Computed values

Q: What does HSE06 ΔSCF on r2SCAN+rVV10 geometries give for a C atom (in a molecule with no bond to the surface; bonded to O and 2 C; one of 2 alike) of intact adsorbed 2,2,6,6-tetramethyl-3,5-heptanedione (enol) on hydroxylated α-Al2O3 (0001) facet with bridge-bonded OH at a surface concentration of 15.3/nm² (coverage = 0.73/nm2) (remark: not checked against measurements; less sure, as electrons probably drifted into a level that the hole pulls down)?
A: The core-level C 1s binding-energy shift (relative to C bonded to O and 2 C in gaseous Hthd, a mean over 2 such atoms) is -0.30 eV.

Q: What does r2SCAN+rVV10 give for a self-supporting (011)-cut sheet of orthorhombic HfO2 (polar space group Pmn2_1, No. 31) made up of 5 layers of cations (indexed on a 3.4 × 5.1 × 3.8 Å cell, at -3% biaxial strain, bare, faces named by its polarization as cut) (remark: not checked against measurements)?
A: The in-plane stress along the cell's 6.61 Å edge (of the equally strained bulk crystal, positive if tensile) is -12.44 GPa, the in-plane stress perpendicular to the cell's 6.61 Å edge (of the equally strained bulk crystal, positive if tensile) is -16.50 GPa and the in-plane shear stress magnitude along the cell's 6.61 Å edge (of the equally strained bulk crystal) is 0.01 GPa.

Task: estimate the HSE06 result for the (Hf_Al + V_N) complex in w-AlN (charge -1, spin 1/2, about C1 symmetry, nucleus: Al with 4 N at 1.87 to 1.90 Å, 3.32 Å from the atom with the most spin) (remark: the isotropic part lacks core polarization).
Answer: principal ²⁷Al hyperfine value (smallest in size) 8.26 MHz, principal ²⁷Al hyperfine value (middle in size) 8.34 MHz and principal ²⁷Al hyperfine value (largest in size) 10.3 MHz

Q: What does TASK give for interstitial-type H defect near the interface of an orthorhombic Hf0.5Zr0.5O2(100) layer on non-crystalline Al2O3 (3.6 Å from interface 1 in a-Al2O3, bonded to 1 O for q = +1 and to 2 Al for q = -1) (remark: one site in one model; includes a wider rearrangement of the stack; the same calculation in HSE06 missed its lab check)?
A: The transition level above valence band of orthorhombic Hf0.5Zr0.5O2 (+1/-1) is 3.37 eV.

Task: estimate the PBEsol + harmonic transition-state theory on rescaled r2SCAN geometries and vibrations result for interstitial chlorine diffusion in TaSi2 (tantalum silicide) (P6_222, #180) (direction of maximum diffusivity, lying in (001), in 1 bar HCl + 1 bar H2, extrapolated from the dilute limit ignoring compound formation) (remark: not checked against measurements; one saddle of the network is mostly a move of host atoms, with an assumed prefactor).
Answer: log10 of the permeability in atoms/(m s) (100 °C) -92.5, log10 of the permeability in atoms/(m s) (400 °C) -43.6 and log10 of the permeability in atoms/(m s) (800 °C) -20.8

Q: What does r2SCAN give for Cl_i defect in amorphous In-Ga-Zn oxide, cation ratio In:Ga:Zn = 2:2:1 (site-averaged) (remark: a learned potential made the glass; not checked against measurements; a lower hop is often missed; one hop doesn't show how mobile it is)?
A: The lowest single-hop barrier (charge -1, Cl moves to another place) is 1.39 eV.

Task: estimate the ωB97M-V/SMD//B3LYP-D4 result for the first transition state in the aqueous cleavage of the Si-N bond of Si(NHSiH3)2(NH2)-NHSiH3 (a cluster model of silicon nitride) by HF with HCl (3 further explicit waters, etchant at 1 mol/L, its parts already together, associative path; at this point: Si-F forms and H transfer).
Answer: Si-N Wiberg bond order (bond to the leaving group) 0.81, intrinsic atomic orbital charge on the central Si 1.75 e, intrinsic atomic orbital charge on the leaving N -1.17 e and Si-F Wiberg bond order (forming bond) 0.11

Q: What does r2SCAN ΔSCF on HSE06 geometries give for an N atom (bonded to 2 Si at 1.69 to 1.75 Å and 1 Al at 1.76 Å; bonded to the added Al; 3.0 Å into the amorphous Si3N4 from the interface) at a Si dangling bond (backed by three N) with Al in place of the Si (charge 0; 1.8 Å into the amorphous Si3N4 from the interface) in a stack of SiO2 film on Si3N4 (remark: atoms' shifts narrowly missed their lab check; one small model of the interface)?
A: The core-level N 1s binding-energy shift (relative to the same atom without the defect) is -0.36 eV.

Q: What does r2SCAN give for an O atom (bonded to 1 In, 1 Ga and 1 Zn; 3.45 Å from the defect) at an O vacancy (charge +2; the missing O was bonded to 2 Ga and 1 Zn; nearest metals Zn at 2.2 Å, In at 2.5 Å, Ga at 2.7 Å, Ga at 3.0 Å and Zn at 3.2 Å) in amorphous In-Ga-Zn oxide (In:Ga:Zn = 2:3:1) (remark: not checked against measurements; a learned potential made the glass; without the cell's charged background, about 0.2 eV higher per unit of positive charge; with the core hole its sign may differ)?
A: The initial-state O 1s binding-energy shift (relative to its element's mean in the defect-free film) is -0.20 eV and the initial-state O 1s binding-energy shift (relative to the same atom without the defect) is 0.03 eV.

Q: What does transition-state theory with Eckart tunneling on ωB97M-V//ωB97X-D3(BJ) give for the gas-phase abstraction V(N(CH3)2)4 + CH3 → V(CH3NCH2)(N(CH3)2)3 + CH4 (remark: not checked against measurements)?
A: The log10 of the rate constant in cm³ molecule⁻¹ s⁻¹ (100 °C, high-pressure limit) is -16.8, the log10 of the rate constant in cm³ molecule⁻¹ s⁻¹ (200 °C, high-pressure limit) is -16.0, the log10 of the rate constant in cm³ molecule⁻¹ s⁻¹ (300 °C, high-pressure limit) is -15.4 and the log10 of the rate constant in cm³ molecule⁻¹ s⁻¹ (400 °C, high-pressure limit) is -15.0.

Task: estimate the rev-vdW-DF2 result for an ordered monolayer of the alcohol C8H18O (R-OH → RO* + H*, R = octyl, H* on a surface anion) on clean GaN(10-10) surface (2.43 molecules/nm², 2 per cell) (remark: this kind of calculation missed its lab check).
Answer: monolayer thickness (from the uncoated surface's top atom to the molecules', not counting H) 6.1 Å

Task: estimate the HSE06 on r2SCAN geometries result for an O atom (bonded to 4 In; 3.77 Å from the defect) at interstitial H (charge +1; as a hydroxyl; nearest metals In at 2.4 Å, In at 2.6 Å, In at 2.7 Å, In at 2.9 Å and In at 3.0 Å) in In2O3 in the amorphous phase (remark: such values missed their lab check; a learned potential made the glass).
Answer: quadrupole coupling C_Q of ¹⁷O 1.80 MHz